DFT results

Ti on La's site in hexagonal La2O3 (P-3m1) (net spin 0 μB at charge +1 and 1 μB at charge 0) was studied in DD-r2SCAN (remark: the carrier changes its orbital on the way; such barriers missed their lab check, and real ones can be far lower), where its Marcus electron-capture barrier, q = +1 equals 0.00 eV.
gas-phase ligand exchange between In(CH3)3 and GeH4 to form InH(CH3)2 and GeH3CH3 was studied in ωB97X-D3(BJ), where its reacting In-C bond length in reactant 1 equals 2.15 angstrom, its Mayer's bond order for the reacting indium-carbon bond in the first-listed reactant equals 1.03, its Hirshfeld partial charge on the In atom of the first reactant equals 0.60 e, its second reactant's reacting Ge–H bond length equals 1.53 angstrom, its Ge–H Mayer bond order in the second reactant (reacting bond) equals 0.96 and its q(Ge) (Hirshfeld, second reactant) equals 0.24 e.
Within DD-r2SCAN, Ge on P's site in zinc-blende GaP (F-43m) (net spin 1 μB at charge 0 and 0 μB at charge -1) (remark: such values missed their lab check) is found to have a vertical transition energy for radiative electron capture, initial charge state 0 of 1.86 eV and a vertical optical ionization energy, hole to the valence band, initial charge state 0 of 0.49 eV.
F on O's site next to Ti on Mg's site in MgO (Fm-3m) (charge 0, spin 3/2, about Cs symmetry, nucleus: O with 5 Mg at 2.05 to 2.11 Å and 1 Ti at 2.23 Å, 2.23 Å from the atom with the most spin) was studied in r2SCAN on HSE06 geometries (remark: in a test radical the isotropic part was over 25% off the all-electron value), where its ¹⁷O Fermi contact term equals -4.19 MHz and its ¹⁷O dipolar hyperfine coupling T (A∥ = a_iso + 2T) equals 0.67 MHz.
The etch step (*Ge)GeH2Cl + HCl(g) → *GeH + GeH2Cl2(g) (HCl breaking the last Ge-Ge back bond) on Ge(111), with one H on each top Ge atom (1.25 nm² cell) was studied in HSE06-D3(BJ)//r2SCAN+rVV10 with a ωB97M-V cluster correction (remark: not checked against measurements), where its reactant adsorption energy (negative if bound) equals -0.23 eV, its ΔE (separated reactants → separated products) equals 0.07 eV, its energy of the adsorbed products relative to the separated reactants equals -0.25 eV and its E_des of the gaseous product equals 0.32 eV.
Within HISS, a Ga vacancy with added 2 H near the interface of Al2O3 on As-terminated In0.5Ga0.5As(001) (5.4 Å below the upper Al2O3/As-terminated In0.5Ga0.5As(001) interface (interface 1), in the In0.5Ga0.5As) (remark: one site in one model; not checked against measurements) is found to have a passivation energy gain relative to 2 free H atoms (positive = bound), for charge -1 both with and without the added atoms of 6.04 eV and a binding energy w.r.t. 2 gas-phase H atoms (positive when bound), Fermi level at the conduction band edge of In0.5Ga0.5As of 5.81 eV.
Within r2SCAN with HSE06 band edges, a Nb-on-Dy substitution in C-type dysprosium oxide (Wyckoff 8a site, 6-fold coordinated by O, mean neighbour distance 2.28 Å) (remark: such peaks were too low in GaN) is found to have a photoluminescence peak energy for radiative recombination of a valence-band hole with the defect in charge state +1 of 2.61 eV.
Within DFT (r2SCAN), strontium fluoride (SrF2) (Fm-3m) (fluorite, sheared on the (001) plane in the [110] direction, all other stresses relaxed to zero) is found to have a relative change in shear-plane spacing at 1.4% shear strain of 0.0 %, a relative change in shear-plane spacing at 3.5% shear strain of 0.0 %, a relative change in shear-plane spacing at 7% shear strain of 0.1 %, a relative change in shear-plane spacing at 10.5% shear strain of 0.2 %, a relative change in shear-plane spacing at 14% shear strain of 0.3 % and a relative change in shear-plane spacing at 17.5% shear strain of 0.6 %.
the reaction Ru(Me-amd)2(CO)2* → Ru(CH3NC(CH3)NCH2)(Me-amd)(CO)2* + H* on Al-terminated RuAl(100) precovered with 14.9 Al per nm² (1.61 nm² cell, Me-amd: N,N'-dimethylacetamidinate) was studied in harmonic transition-state theory on optB88-vdW//rev-vdW-DF2 (remark: the same calculation in rev-vdW-DF2 missed its lab check on clean surfaces' barriers; the surface itself rearranges; the layer is metastable; may be too fast, as any rise to the separated fragments isn't counted), where its log10(k_1/s⁻¹), forward step, T = 200 °C equals -1.3, its log10(k_1/s⁻¹), forward step, T = 300 °C equals 1.2, its log10(k_1/s⁻¹), forward step, T = 400 °C equals 2.9 and its log10 of the probability of reaction per surface impingement from the gas at 300 °C equals -0.3.
Within r2SCAN on PBEsol geometries, randomly placed S atoms on Cu sites in Cu (Fm-3m) (2.9 per 100 lattice sites) is found to have a density of states at the Fermi level of 0.28 states/(eV atom).
An O atom (bonded to 2 In, 1 Ga and 1 Zn; 2.52 Å from the defect) at interstitial H (charge -1; as H on metal; nearest metals In at 1.9 Å, In at 2.2 Å, Ga at 2.9 Å, Zn at 2.9 Å and In at 3.1 Å) in amorphous oxide with a metal composition of In:Ga:Zn = 10:1:1 was studied in LAK on r2SCAN geometries (remark: such values missed their lab check; a learned potential made the glass; usually not the lowest form at this charge), where its C_Q (e²qQ/h) of ¹⁷O equals 2.67 MHz.
Within PBEsol ΔSCF on HSE06 geometries, a Si atom (bonded to 3 O at 1.63 to 1.66 Å and 1 Si at 2.47 Å; 1.4 Å from the defect's centre; 1.3 Å into the amorphous Si2N2O from the interface) at an O vacancy (charge 0; 0.1 Å into the Si from the interface) in a stack of (001)Si/Si2N2O structure (remark: atoms' shifts narrowly missed their lab check; one small model of the interface; the frozen core made Si's shifts 12% too large in test molecules; includes this model's interface dipole) is found to have a BE(Si 2p) − mean BE(Si 2p inside defect-free Si) of 2.68 eV, an initial-state part of ΔE_B(Si 2p) w.r.t. the mean E_B of interior sites in the Si with the defect absent of 1.61 eV and a screening contribution to the Si 2p binding-energy shift with respect to the average inside the silicon without the defect of 1.07 eV.
a 5-atom Ru cluster on TiN(111) capped by 1 ML NH occupying the N sites of the following layer (most stable structure located, not reacted with the substrate) was studied in r2SCAN+rVV10 (remark: this method missed its lab check; the intact adatom is only metastable; a much lower form may have been missed; rests on an intact structure that is metastable against reacting with the surface; an idealized termination), where its energy gain per atom on clustering of isolated adatoms (positive if clustering is favourable) equals 0.78 eV and its adatom detachment energy (one atom, final state an isolated adatom) equals 1.43 eV.
CHOH* → HCO* + H* on Ir(100) was studied in RPBE//rev-vdW-DF2, where its barrier height from the adsorbed reactant to the transition state equals 0.46 eV.
Within DFT (r2SCAN), Ir3Li (Imm2) (remark: not checked against measurements) is found to have an e-ph coupling constant of 0.457, a λ_tr along the a axis of 0.507, a b-axis transport EPC constant of 0.473, a λ_tr along the c axis of 0.494 and an ω_log of 15.8 meV.
Within hybrid DFT (HSE06), Ge on Si's site near the interface of SiO2 on Si0.75Ge0.25(001) strained to Si (2.2 Å into the amorphous SiO2 from interface 1, at a site bonded to 4 O) (remark: one site in one model) is found to have an integrated spin density in charge state 0 of 0.00 μB, a d_min of the Ge atom (bond to O, q = 0) of 1.742 angstrom and a q_IAO(Ge), charge state 0 of 1.24 e.
A Ga atom (bonded to 4 O; 2.98 Å from the defect) at an O vacancy with one H 4.3 Å away (charge -1; as H on metal; the missing O was bonded to 1 In and 2 Ga; the metals nearest to the vacant site are Ga at 1.6 Å, Ga at 1.7 Å, In at 1.8 Å, Ga at 2.7 Å and Ga at 4.2 Å) in amorphous InGaO_x (In/Ga = 1/1) was studied in LAK on r2SCAN geometries (remark: such values missed their lab check; a learned potential made the glass; metals trap two of the electrons, and in HSE06 such forms are almost never as stable as charge +1), where its ⁷¹Ga NMR quadrupolar coupling parameter C_Q equals -12.0 MHz.
the N_O substitutional defect near the Al2O3/GaN(0001) interface (1.1 Å into the amorphous Al2O3 from interface 1, the Ga face, (0001), of GaN against Al2O3, at a site bonded to 2 Al + 1 Ga, Fermi level at the VBM of GaN, against N2 molecules and O2 molecules) was studied in hybrid DFT (HSE06) (remark: one site in one model; includes a wider rearrangement of the stack; its depth differs with its charge; not checked against measurements), where its formation energy of the +2 charge state equals 4.19 eV and its formation energy of the +1 charge state equals 5.14 eV.
Within RPBE ΔSCF on r2SCAN+rVV10 geometries, a surface Pt atom (bonded to H and 9 Pt; level with the adsorbate-free surface's top heavy atom; one of 3 alike) beside the adsorbed product of the step SiH4 → SiH3* + H* on clean (111) surface of platinum (adsorption density 0.94 nm⁻²) (remark: its lab check passed, but had no case like this; the program warned about the relaxation's electronic state; the product may have lower forms) is found to have a Pt 4f7/2 binding energy (referenced to the Fermi level, calibrated to one measured line) of 70.83 eV and a platinum 4f7/2 core-electron binding energy shift (ΔCEBE) from the same level in the substrate of -0.24 eV.
Nb on Hf's site next to a vacancy of O in monoclinic HfO2 (P21/c) (charge -1, spin 1, on the O site with 4 Hf at a mean 2.20 Å, about C1 symmetry, nucleus: O with 3 Hf at 2.14 to 2.17 Å and 1 Nb at 2.24 Å, 2.24 Å from the atom with the most spin) was studied in DD-PBE0 on HSE06 geometries (remark: the sign means little, as η is near 1), where its ¹⁷O nuclear quadrupole coupling e²Qq/h equals 0.60 MHz.
Within hybrid DFT (HSE06), carbon substituting for oxygen together with added hydrogen near the amorphous HfO2/amorphous InGaZnO4 interface (depth in a-InGaZnO4 = 3.1 Å, relative to interface 1) (remark: one site in one model; includes a wider rearrangement of the stack; its depth differs with its charge; the passivant doesn't stay bonded at the defect; not checked against measurements) is found to have an energy gain on capture of a free H atom (positive if bound) without change of the charge state +4 of 2.31 eV and an energy gain on capture of a free H atom (positive if bound) without change of the charge state +3 of 2.96 eV.
the aqueous equilibrium [Mg(C5H7O2)(H2O)4]⁺ ⇌ [Mg(C5H7O2)(OH)(H2O)3] + H⁺ (ligand, in any protonation state: acetylacetonate) was studied in LC-ωPBE-D3(BJ)/SMD//B3LYP-D4 with no outer waters and a literature proton hydration energy (remark: the same calculation in ωB97M-V/SMD missed its lab check; the method's mean absolute error on like measurements is 4.1 log units), where its acid dissociation exponent at 25 °C equals 15.4.
Within HSE06 on r2SCAN geometries, cubic SrTiO3 (Pm-3m) with Cl at 2.08% of the O positions and a dopant density of 1.0 × 10²¹ /cm³ (periodic dopants in charge state q = 0, undoped lattice parameters from r2SCAN, w/o SOC) (remark: not checked against measurements) is found to have a computed undoped host band gap of 3.306 eV.
the aqueous cleavage of the Si-O bond of Si(OSiH3)2(O⁻)-OSiH3 (a cluster model of SiO2 in an alkali) by water (3 further explicit waters, in pure water, associative path) was studied in ωB97M-V/SMD//B3LYP-D4 (remark: this method missed its lab check; the change with temperature is unreliable), where its Δ‡G at 80 °C (greatest increase from the reactants or any preceding local minimum) equals 71.0 kJ/mol, its common logarithm of the transition-state theory (TST) rate per bond per second in pure water at 80 °C equals 2.4, its Δ‡G at 160 °C (greatest increase from the reactants or any preceding local minimum) equals 74.4 kJ/mol and its common logarithm of the transition-state theory (TST) rate per bond per second in pure water at 160 °C equals 4.0.